r²SCAN predicts that ordered Na<sub>0.5</sub>Li<sub>2.5</sub>Sb in P4/mmm has an ε(0) of 25.4. r²SCAN+rVV10 predicts that BiRb<sub>2</sub>SbTe<sub>4</sub> in R-3m has an ε(0) of 40.4. r²SCAN+D4 gives zirconium titanium sulfide (ZrTi<sub>2</sub>S<sub>6</sub>) in C2/m an ε(0) of 76.6. r²SCAN+rVV10 gives KBSe<sub>2</sub> in Fddd an ε(0) of 8.7. r²SCAN+rVV10 gives NaBe2(BO3)F2 in R-3c an ε(0) of 12.2. r²SCAN predicts that radium hafnium sulfide (RaHfS<sub>3</sub>) in I4/mcm has an ε(0) of 59.6. r²SCAN predicts that Sr4SnO6 in R-3c has an ε(0) of 15.2. r²SCAN predicts that potassium scandium rhenium oxide (K<sub>2</sub>ScReO<sub>6</sub>) in R-3m has an ε(0) of 28.3. r²SCAN predicts that calcium thioaluminate in I-4 has an ε(0) of 9.2. r²SCAN gives rubidium hexafluoroarsenate(V) in R-3 an ε(0) of 4.6. r²SCAN gives VAgTeO<sub>5</sub> in P2<sub>1</sub>/c an ε(0) of 14.2. r²SCAN+D4 predicts that Cd<sub>2</sub>LiBrCl<sub>4</sub> in P3m1 has an ε(0) of 7.0. GGA-PBEsol predicts that Ca<sub>8</sub>Si<sub>19</sub>O<sub>40</sub>F<sub>12</sub> in P1 has an ε(0) of 5.4. HSE06+D3 gives Zr<sub>2</sub>ScO<sub>5</sub>Br in P2<sub>1</sub>/m an ε(0) of 14.2. r²SCAN+rVV10 gives copper gallium chloride (CuGaCl<sub>4</sub>) in P-42c an ε(0) of 5.0. r²SCAN+D4 gives h-BN in P63/mmc an ε(0) of 5.2. Experimentally, it has a static permittivity of 4.15 (hexagonal, ceramic, 298 K, hot-pressed, field parallel to pressing direction, 100 Hz to 100 MHz). r²SCAN predicts that cesium sodium hafnium oxide (CsNaHfO<sub>3</sub>) in I4mm has an ε(0) of 10.2. r²SCAN predicts that barium bismuth sulfide (BaBi<sub>2</sub>S<sub>4</sub>) in Pnma has an ε(0) of 42.6. r²SCAN gives Sr<sub>3</sub>LiSbO<sub>6</sub> in R-3c an ε(0) of 14.1. r²SCAN predicts that magnesium beryllium arsenide (MgBe<sub>2</sub>As<sub>2</sub>) in P-3m1 has an ε(0) of 17.9. r²SCAN predicts that Th<sub>2</sub>AlSiN<sub>5</sub> in Ima2 has an ε(0) of 55.1. r²SCAN predicts that thorium nitride bromide in P4/nmm (remark: relaxed again to a c axis 8% longer than its try's) has an ε(0) of 20.1. r²SCAN+rVV10 predicts that lithium trifluoroberyllate in R-3 has an ε(0) of 2.5. r²SCAN gives CoSiP3 in P21 an ε(0) of 23.5. r²SCAN+rVV10 predicts that ordered LiI<sub>0.5</sub>Br<sub>0.5</sub> in Pna2<sub>1</sub> has an ε(0) of 4.8. r²SCAN predicts that Th<sub>2</sub>SrN<sub>2</sub>F<sub>4</sub> in I4/mmm has an ε(0) of 15.0. r²SCAN gives bismuth protactinium oxide (BiPaO<sub>4</sub>) in P4/mmm an ε(0) of 50.4. r²SCAN gives rhombohedral potassium hexafluoroarsenate(V) an ε(0) of 4.1. r²SCAN predicts that lithium lutetium oxide (LiLuO<sub>2</sub>) in I4<sub>1</sub>/amd has an ε(0) of 22.9. r²SCAN predicts that copper zinc zirconium telluride (Cu<sub>2</sub>ZnZrTe<sub>4</sub>) in P-42m has an ε(0) of 8.8. r²SCAN+rVV10 predicts that K3TcO2(CN)4 in P-1 has an ε(0) of 5.0. r²SCAN+rVV10 predicts that rubidium zirconium sulfide (Rb<sub>2</sub>ZrS<sub>4</sub>) in Pbca has an ε(0) of 9.4.